First-principles data

1. lanthanum beryllium titanium nitride (LaBeTiN3) [P21/m]: r2SCAN shifted to the HSE06 gap refractive index at 589 nm for light polarized at 26° to a 3.11, n at 589 nm along the indicatrix axis 43° from the crystallographic c axis 3.38, refractive index n_b at 589 nm 3.56